Calculated properties

We ran r2SCAN on r2SCAN+rVV10 geometries on a C atom (in a molecule with no bond to the surface; bonded to 3 H and N; one of 4 alike) of intact adsorbed Hf(NEtMe)4 on α-cristobalite SiO2(101) with 4.9 single silanols per nm² (coverage 0.61 per nm²) (remark: at best metastable, as a reacted form is lower) and found that its ground-state partial charge on C from Bader analysis is 0.33 e, its Bader charge of C with the core hole (hole charge included) is -0.74 e, its ΔN_Bader of the adsorbate (core-hole state minus ground state, overestimates charge transfer) is 0.05 and its difference between the highest and lowest initial-state C 1s shifts of like atoms is 0.37 eV. When gaseous RuF3 (name: ruthenium trifluoride) is calculated with ωB97M-V//ωB97X-D3(BJ), the spin degeneracy of the electronic ground state is 4. When the reaction cyclo[CH(Si)CHCHCHCH]* → (Cp)* + Si* on Si-terminated C54-TiSi2(111) is calculated with rev-vdW-DF2 (remark: this method missed its lab check; the surface itself rearranges), the forward activation barrier from the adsorbed reactant is 0.30 eV. We ran r2SCAN + one-dimensional multiphonon theory with HSE06 coupling on a vacancy of Si in Si2N2O (space group Cmc21) (net spin 0 μB at charge -2 and 1 μB at charge -3, in a metastable form at charge -3) (remark: a lower electronic state was found; the carrier changes its orbital on the way; one vibration describes it poorly; from an extrapolated curve; the repulsion is overstated; depends on where the coupling is taken; such values missed their lab check badly, and real capture can be far faster) and found that its direct multiphonon electron capture cross-section at room temperature, charge state -2 is 1.9e-23 cm². We ran r2SCAN with a full core hole on an O atom (neighbours Ga at 1.93 Å (which has 4 O), In at 2.08 Å (5 O), In at 2.22 Å (6 O), In at 2.32 Å (6 O); 2.05 Å from the defect) at an O vacancy (charge +2; the missing O was bonded to 4 In; nearest metals In at 2.1 Å, In at 2.2 Å, In at 2.5 Å, In at 2.7 Å and Ga at 3.7 Å) in amorphous ternary oxide containing indium and gallium in a mole ratio of 1 to 1 (broadening = 1 eV, energy calibrated to expt. ZnO peak) (remark: not checked against measurements; a learned potential made the glass) and found that its oxygen K-edge photoabsorption cross section at peak 1 of 3 is 1.33 Mb, its σ_abs at O K-edge peak 2 of 3 is 0.79 Mb and its oxygen K-edge X-ray absorption cross section at peak 3 of 3 is 0.39 Mb. When the gas-phase reaction CoCp(CO)2 + HF → CoF(CO)2 + CpH is calculated with r2SCAN-D4//PBE0-D3(BJ) (remark: not checked against measurements; the saddle lies below the separated products; the products need a change of spin; the barrier from the reactants' complex may be much higher), the ΔH^‡ at 298 K for one step, referenced to isolated reactants is 124.6 kJ/mol. We ran r2SCAN on a Zn atom (bonded to 4 O; 3.08 Å from the defect) at an O vacancy holding one H (charge +1; as H on metal; the missing O was bonded to 2 Ga and 1 Zn; nearest metals Ga at 1.8 Å, Ga at 1.9 Å, Zn at 2.6 Å, Zn at 3.0 Å and Zn at 3.2 Å) in amorphous InGaZnO₄ with a low mass density of 5.24 g cm⁻³ (remark: such values missed their lab check; a learned potential made the glass) and found that its ⁶⁷Zn quadrupole coupling C_Q (eQV_zz/h) is 27.7 MHz and its EFG asymmetry parameter η is 0.24. We ran LAK on r2SCAN geometries on an O atom (bonded to 3 In and 1 Zn; 3.07 Å from the defect) at an O vacancy holding one H (charge +1; as H on metal; the missing O was bonded to 2 In and 1 Zn; nearest metals Zn at 1.9 Å, In at 1.9 Å, In at 2.1 Å, Zn at 3.4 Å and Zn at 3.5 Å) in amorphous ternary oxide containing indium and zinc in a mole ratio of 1 to 1 (remark: such values missed their lab check; a learned potential made the glass; the sign means little, as η is near 1) and found that its ¹⁷O quadrupole coupling constant (C_Q) is -1.60 MHz. We ran r2SCAN+rVV10//rev-vdW-DF2 on the reaction CH2C(O)CHNC* → CH2C(CH)O* + CN* on Cu(111) (remark: not checked against measurements) and found that its reaction energy at infinite separation of the adsorbed species is 0.28 eV. When a Zn atom (bonded to 4 O; 3.96 Å from the defect) at interstitial H (charge -1; as H on metal; nearest metals Zn at 1.6 Å, Zn at 1.7 Å, In at 2.6 Å, In at 2.7 Å and In at 3.5 Å) in a-InGaZnO (In:Ga:Zn = 3:1:1) is calculated with LAK on r2SCAN geometries (remark: such values missed their lab check; a learned potential made the glass; usually not the lowest form at this charge; includes a lasting rearrangement of the glass), the ⁶⁷Zn quadrupole coupling C_Q (eQV_zz/h) is 14.7 MHz. When the gas-phase reaction e + TaHF → TaF + H⁺ + 2e is calculated with CCSD(T)//ωB97X-D3(BJ) (remark: not checked against measurements; a ground state's spin is unsure; spin-contaminated), the thermochemical onset at 0 K is 16.25 eV. We ran scalar-relativistic r2SCAN on an isolated pair of neutral As and Xe atoms (lowest electronic state found) and found that its HOMO energy at 0.7 Å is -3.27 eV, its HOMO energy at 0.8 Å is -2.87 eV, its HOMO energy at 0.9 Å is -2.97 eV, its HOMO energy at 1 Å is -3.11 eV, its HOMO energy at 1.1 Å is -3.24 eV and its HOMO energy at 1.2 Å is -3.36 eV. We ran binary-encounter-Bethe (BEB) theory on Hartree-Fock orbitals with an ωB97M-V threshold on gaseous CrO2H2 (name: dihydridodioxochromium) (remark: not checked against measurements; its ionization threshold is unsure; Hartree-Fock's electronic state may differ from DFT's) and found that its Maxwellian electron-impact ionization rate coefficient at Te = 2 eV is 4.5e-17 m³/s, its Maxwellian electron-impact ionization rate coefficient at Te = 3 eV is 5.6e-16 m³/s, its Maxwellian electron-impact ionization rate coefficient at Te = 5 eV is 5.1e-15 m³/s and its Maxwellian electron-impact ionization rate coefficient at Te = 10 eV is 3.4e-14 m³/s. When an oxygen–hafnium divacancy in ferroelectric orthorhombic HfO₂ (most stable geometry for each charge state) is calculated with HSE06 (remark: the supercell may bias an open shell's anisotropy; a doubtful electronic state; not checked against measurements), the E_f(strained) − E_f(unstrained) for q = -3 at EF = E_VBM, hydrostatic ΔV/V0 = -1.5% is 136 meV, the E_f(strained) − E_f(unstrained) for q = -3 at EF = E_VBM, hydrostatic ΔV/V0 = +1.5% is -146 meV, the formation enthalpy change of the defect in charge state -3 with -2% equibiaxial strain in the (001) plane, Fermi energy at the valence-band edge is -45 meV, the formation enthalpy change of the defect in charge state -3 with +2% equibiaxial strain in the (001) plane, Fermi energy at the valence-band edge is -202 meV, the change in defect formation energy at -1% strain under uniaxial stress along [100], charge state -3, Fermi level at the VBM is -43 meV and the change in defect formation energy at +1% strain under uniaxial stress along [100], charge state -3, Fermi level at the VBM is 26 meV. When orthorhombic IrF₆ is calculated with r2SCAN+rVV10//rev-vdW-DF2 (remark: open d shells are described poorly without a U; on a k-mesh that can miss the band edges), the calculated band gap is 1.5 eV. We ran transition-state theory with Eckart tunneling on PBE0-D3(BJ)//ωB97X-D3(BJ) on the gas-phase silylation Ru(CH3)Cp(CO)2 + SiH4 → Ru(SiH3)(CH3)(CO)2 + CpH (remark: not checked against measurements; part of the path wasn't followed, so the barrier may be higher) and found that its log₁₀[k∞(100 °C)/(cm³ molec⁻¹ s⁻¹)] is -33.9, its log₁₀[k∞(200 °C)/(cm³ molec⁻¹ s⁻¹)] is -29.4, its log₁₀[k∞(300 °C)/(cm³ molec⁻¹ s⁻¹)] is -26.4 and its log₁₀[k∞(400 °C)/(cm³ molec⁻¹ s⁻¹)] is -24.3.